Simulation summary

Q: What does r2SCAN+rVV10 give for α-quartz SiO2(10-10) with 7.6 vicinal silanols per nm², after adsorbing 3.1 HCl per nm² (cell area 1.31 nm²)?
A: The vacuum-referenced VBM of the slab's upper half is -8.40 eV and the lowest empty level of the top half of the slab, measured from vacuum is -1.63 eV.

Task: estimate the LAK on r2SCAN geometries result for Zn2SnO4 (P4122) doped with 1.5×10^21 cm^-3 H on O sites (3.12% substitution) (periodic array of neutral dopants, site beside 3 Zn and 1 Sn, at the undoped r2SCAN lattice, site symmetry 1, no SOC) (remark: not checked against measurements).
Answer: band velocity renormalization v/v_undoped at the Fermi surface (corrected for Brillouin-zone folding) 0.83, unfolded-band spectral weight at kF 79 %, H contribution to the band at the Fermi level 1.0 % and projected weight of the undoped band on the atom to be replaced, at the Fermi surface 1.6 %

Task: estimate the r2SCAN on r2SCAN+rVV10 geometries result for a surface O atom (bonded to H and Zn, and to In of the adsorbate; donating an H bond to O; 0.6 Å above the adsorbate-free surface's top heavy atom) beside the adsorbed product of the step O-H* + InMe2(dmp) → O-InMe(dmp)* + CH4 (dmp = 3-dimethylaminopropyl) on hydroxylated wurtzite ZnO(0001) surface with 5.6 OH per nm² in bridge sites (surface coverage 0.92 nm⁻²) (remark: the slab has an unscreened polarization field; the product may have lower forms).
Answer: ground-state Bader charge of O -1.34 e and QTAIM charge of O in the presence of the core hole, including the hole's charge -0.84 e

Task: estimate the r2SCAN+rVV10 result for dysprosium-doped GaN, hexagonal BN-like polymorph with planarity enforced, 4.17% cation-site doping (zero pressure, one Ga46Dy2N48 SQS) (remark: not checked against measurements).
Answer: cell parameter a 3.332 Å and cell parameter c 4.708 Å

Q: What does optB86b-vdW on r2SCAN geometries give for a Ti interstitial defect (Ti_i) in iridium monosilicide (IrSi) (Pnma) (remark: not checked against measurements; it pushes an atom of Ir off its site)?
A: The Ti defect formation energy (reference: elemental bulk Ti) is 0.94 eV.

Q: What does r2SCAN give for an O atom (bonded to 2 In and 2 Ga at 1.95 to 2.31 Å) in amorphous InGaO_x (In/Ga = 2/1) (melt-quench model no. 5, without defects) (remark: such values missed their lab check; a learned potential made the glass)?
A: The oxygen-17 quadrupolar coupling C_Q is 3.11 MHz and the η (EFG) is 0.63.

Task: estimate the PBEsol on HSE06 geometries result for the S-N pair (S_P–N_P) in zinc-blende gallium phosphide (charge 0, spin 1/2, about Cs symmetry, nucleus: Ga with 4 P at 2.36 to 2.37 Å, 7.33 Å from the atom with the most spin) (remark: this charge is never the stable one).
Answer: integrated spin magnetization in the atom's Voronoi volume 0.015 electrons

Task: estimate the rev-vdW-DF2 result for SiH3* on Pt(111).
Answer: minimum adsorbate–surface Si–Pt distance 2.34 Å and Si–H bond length in the adsorbate 1.50 Å

Task: estimate the r2SCAN+rVV10 result for a Zr adatom on Mo(100) (remark: this method missed its lab check on barriers; the slab's magnetism may be an artefact).
Answer: adatom migration barrier for hopping in the most favourable direction 0.717 eV

Q: What does r2SCAN give for interstitial O next to a vacancy of Al in Al3Zr (I4/mmm) (vacancy on the 4d Al site, D023 structure) (remark: not checked against measurements)?
A: The formation energy above that of the most favorable O site, at the Al-rich extreme where the formation energy of a native defect falls to zero is 3.00 eV, the formation energy above that of the most favorable O site, at the Zr-rich extreme where the formation energy of a native defect falls to zero is 1.29 eV and the relative formation energy of O (most stable site = 0) at chemical potentials midway between the two limits is 1.76 eV.

Q: What does HSE06 give for substitutional Co on the Sn site (Co_Sn) in tetragonal rutile tin dioxide (charge 0, spin 1/2, about D2h symmetry, nucleus: Sn with 6 O at 2.06 to 2.07 Å, 5.85 Å from the atom with the most spin, mean of 4 alike)?
A: The integrated spin magnetization in the atom's Voronoi volume is 0.000 electrons.

Task: estimate the HSE06 result for interstitial H in the near-interface region of the HfO2/GaN(0001) system (1.1 Å into the amorphous HfO2 from interface 1, the Ga face, (0001), of GaN against HfO2, bonded to 1 O at charge +1, bonded to 1 Ga + 1 Hf at charge -1) (remark: one site in one model; one charge is only metastable; the glass itself may hold the carrier; its depth differs with its charge; this method missed its lab check).
Answer: Fermi level position above the GaN VBM where the stable charge state changes between +1 and -1 3.51 eV, energy from the +1/-1 defect transition level up to the GaN CBM -0.30 eV, (+1/-1) charge transition level above the VBM of amorphous HfO2 4.50 eV and trap level (+1/-1) below EC of a-HfO2 1.05 eV

Task: estimate the RPBE result for Cl on Se's site next to P on Se's site in 2H-WSe2 (P63/mmc) (2H polytype, at the measured lattice, charge 0, C3v symmetry).
Answer: average distance between the defect P atom and 3 neighboring W atoms 2.446 Å and average distance between the defect Cl atom and 3 neighboring W atoms 2.476 Å

Q: What does LDA + Kubo-Greenwood on PBEsol geometries give for random substitution of tungsten by nickel in tungsten (W) (Im-3m) (12.0 defects per 100 lattice sites, static lattice, directionally averaged)?
A: The residual electrical resistivity is 61.3 μΩ·cm and the specific residual resistivity of the defects ρ0/c is 5.1 μΩ cm per % of sites.

Task: estimate the r2SCAN+rVV10 result for the reaction Si-Si + CH3OH → Si-OCH3 + H-Si of one molecule with one Si-Si bond in hydrogenated a-Si containing 10 atomic percent hydrogen (represented by H12Si108) (representative 2.29 Å Si–Si bond, attacked Si with 2 H + 2 Si neighbours, leaving Si with 4 Si at 101°, 103°, 132° to the bond) (remark: a learned potential made the glass; some cells of the glass have a lower form).
Answer: ZPE correction to the energy of the reactant complex (relative to the isolated molecule and pristine glass) 0.07 eV

Task: estimate the binary-encounter-Bethe (BEB) theory on G0W0 levels//ωB97X-D3(BJ) result for gaseous AlCl(OH)2 (name: chlorodihydroxoaluminium) (remark: not checked against measurements).
Answer: electron-impact TICS at 15 eV 0.933 Å², electron-impact TICS at 20 eV 3.07 Å², electron-impact TICS at 30 eV 6.16 Å², electron-impact TICS at 50 eV 8.89 Å², electron-impact TICS at 70 eV 9.60 Å² and electron-impact TICS at 100 eV 9.49 Å²

Q: What does r2SCAN give for a Ga atom (bonded to 4 O; to 5 O without the defect; 2.18 Å from the defect) at an O vacancy (charge +2; the missing O was bonded to 1 In, 1 Ga and 2 Zn; nearest metals Zn at 1.9 Å, Ga at 2.2 Å, In at 2.6 Å, Zn at 2.7 Å and Zn at 3.0 Å) in low-density amorphous InGaZnO4 (4.75 g/cm³) (remark: not checked against measurements; a learned potential made the glass; includes a lasting rearrangement of the glass; without the cell's charged background, about 0.2 eV higher per unit of positive charge; with the core hole its sign may differ)?
A: The initial-state Ga 1s core-level binding energy shift relative to the Ga average in the defect-free film is -0.05 eV and the Ga 1s binding energy shift without final-state effects, relative to the same atom in the absence of the defect is -0.39 eV.

Task: estimate the r2SCAN ΔSCF on r2SCAN+rVV10 geometries result for a surface Hf atom (bonded to 7 O and F; 5.5 Å below the adsorbate-free surface's top heavy atom) beside intact adsorbed NMe3 on fluorinated monoclinic HfO2(-111) with a surface F density of 18.3 × 10¹⁴ cm⁻² (surface coverage 0.76 nm⁻²) (remark: its lab check passed, but had no case like this; the surface is metastable, as it has a lower form; a bond of the surface opens; less sure for a transition metal in a compound).
Answer: Hf 4f7/2 core-level shift with respect to the substrate line 0.11 eV, Hf 4f7/2 BE shift from the substrate line (initial-state part only) 0.16 eV and final-state component of the Hf 4f7/2 CLS (referenced to the substrate line) -0.05 eV

Q: What does HSE06 give for the O-O pair (O_i–O_i) in hexagonal lanthanum oxide (P-3m1) (charge -1, spin 1/2, about C1 symmetry, nucleus: O with 4 La at 2.34 to 2.41 Å and 2 O at 2.41 to 2.56 Å, 2.41 Å from the atom with the most spin) (remark: this charge is never the stable one)?
A: The Np↑ − Np↓ in the atom's PAW sphere is 0.116 electrons.

Task: estimate the LDA on r2SCAN+rVV10 geometries result for a free-standing Hf0.5Zr0.5O2 slab (parent phase: tetragonal P42/nmc, orientation: (100), cation layers: 8) (Miller indices referred to a 3.6 × 3.6 × 5.2 Å cell, alternating Hf and Zr planes, 1 O adsorbed as peroxide per 37 Å² cell on each surface) (remark: not checked against measurements; the bare film is only metastable; it may have no barrier to the lower form; only metastable).
Answer: peroxide formation energy per added O, referenced to the clean slab and O2 (negative = exothermic) -0.539 eV

Task: estimate the harmonic transition-state theory on rev-vdW-DF2 result for the reaction Ru(C2H5)Cp(CO)2* → Ru(cyclo[CCHCHCHCH])(C2H5)(CO)2* + H* on Ru(10-15) precovered with 1.8 (Cp) per nm² (A = 1.69 nm²) (remark: this method missed its lab check on clean surfaces' barriers; may be too fast, as any rise to the separated fragments isn't counted).
Answer: lg(k_fwd/s⁻¹) at 200 °C 10.8, lg(k_fwd/s⁻¹) at 300 °C 10.9, lg(k_fwd/s⁻¹) at 400 °C 11.0 and log₁₀ of the reaction probability per gas-surface collision at 300 °C, without blocking by the layer 0.0

Task: estimate the ωB97M-V/SMD//B3LYP-D4 with 12 explicit outer waters plus a DLPNO-CCSD(T) correction found without them result for the aqueous equilibrium [TaO(C3H2O4)(OH)2(H2O)]⁻ ⇌ [TaO(C3H2O4)(OH)3]²⁻ + H⁺ (ligand, in any protonation state: malonate) (remark: the same calculation in ωB97M-V/SMD missed its lab check; the method's mean absolute error on like measurements is 1.9 log units).
Answer: pK_a at 25 °C 7.6

Task: estimate the rev-vdW-DF2 result for TaI5 adsorbed on the Si-terminated TaSi2(10-12) surface precovered with 11.8 Si atoms/nm² (A = 1.53 nm²) (remark: this method missed its lab check on clean surfaces; an adsorbed state may be short-lived).
Answer: adsorption energy (negative values indicate binding) -2.15 eV

Task: estimate the rev-vdW-DF2 result for monatomic nitrogen adsorbed on the (111) facet of Rh after adsorption of ethyl-Cp groups to an areal density of 1.9 nm⁻² (A = 1.57 nm²).
Answer: adsorbate net charge from Bader charge analysis -0.72 e, work function shift upon adsorption 0.04 eV and top harmonic vibrational frequency of the adsorbed species 522 cm-1

Q: What does HSE06 give for a missing Ge atom close to the HfO2/Ge(001) heterointerface (at a depth of 7.5 Å in the Ge from interface 1, between its upper (001) surface and HfO2, site bound to 4 Ge) (remark: one site in one model; not converged with the cell's size; an unsure charge correction; this method missed its lab check)?
A: The effective correlation energy U_eff at charge state -3 is 0.30 eV.

Task: estimate the HSE06 ΔSCF on r2SCAN geometries result for a Ti interstitial defect (Ti_i) in wurtzite gallium nitride (charge +4, atom: Ti with 6 N at 1.82 to 2.68 Å and 6 Ga at 2.52 to 2.72 Å, part of the defect) (remark: such values missed their lab check, which had only other elements).
Answer: Ti 2p core-level shift with respect to Ti_Ga in the +1 charge state 1.53 eV

Q: What does PBEsol on HSE06 geometries give for substitutional Be on the Ga site (Be_Ga) in β-gallium oxide (C2/m) (charge 0, spin 1/2, on the Ga site with 4 O at a mean 1.84 Å, about Cs symmetry, nucleus: Ga with 4 O at 1.83 to 1.88 Å, 4.38 Å from the atom with the most spin)?
A: The ⁶⁹Ga quadrupole coupling constant is 17.0 MHz and the integrated spin magnetization in the atom's Voronoi volume is 0.000 electrons.

Task: estimate the r2SCAN+rVV10 result for rock salt GaN with Li on 8.33% of the cation sites and Ta on 8.33% of the cation sites (stress-free, one quasi-random Ga40Li4Ta4N48 cell).
Answer: mean qB(Ga) 1.75 e, mean qB(Ta) 2.65 e, mean qB(Li) 0.89 e and mean qB(N) -1.75 e

Q: What does r2SCAN ΔSCF give for a Zn atom (neighbours O at 1.95, 1.96 and 2.04 Å; H at 1.68 Å; nearest metal Zn at 2.97 Å; 1.68 Å from the defect) at an O vacancy holding two H (charge +2; as one H on metal and a hydroxyl; the missing O was bonded to 2 In and 2 Zn; nearest metals Zn at 1.8 Å, In at 2.4 Å, In at 2.4 Å, Zn at 2.8 Å and Zn at 3.6 Å) in amorphous InZnO_x (In/Zn = 1/5) (remark: not checked against measurements; a learned potential made the glass; without the cell's charged background, about 0.2 eV higher per unit of positive charge)?
A: The ΔBE(Zn 2p) relative to the Zn mean in the defect-free film is 0.12 eV.

Task: estimate the PBE0-D3(BJ) on a saddle from the learned potential OrbMol-v2 result for the gas-phase oxidative addition NbHCp2 + SiH4 → NbH2(SiH3)Cp2 (remark: not checked against measurements; DFT didn't confirm this saddle).
Answer: ZPE-uncorrected energy of TS 1 of 2 relative to separated reactants, triplet path 90.8 kJ mol⁻¹ and ZPE-uncorrected energy of TS 2 of 2 relative to separated reactants, triplet path 105.7 kJ mol⁻¹

Task: estimate the r2SCAN result for an O atom (bonded to 3 Ga at 1.91 to 2.07 Å) in amorphous GaZnO_x (Ga/Zn = 5/1) (melt-quench model no. 6, without defects) (remark: such values missed their lab check; a learned potential made the glass).
Answer: oxygen-17 quadrupolar coupling C_Q 4.70 MHz and η (EFG) 0.37

Q: What does HSE06 ΔSCF on r2SCAN+rVV10 geometries give for a surface Si atom (bonded to 3 Si, and to Zr of the adsorbate; 0.1 Å below the adsorbate-free surface's top heavy atom; one of 2 alike) beside intact adsorbed Zr(NEtMe)4 on bare Si(100) p(2×2) surface with tilted dimers (surface coverage 0.42 nm⁻²) (remark: its lab check passed, but had no case like this; partly dissociated, with a bond stretched by over 18%)?
A: The EB(Si 2p3/2) (adsorbate-free surface E_vac = 0, calibrated to one experimental line) is 103.50 eV and the Si 2p3/2 core-level shift with respect to the substrate line is -0.79 eV.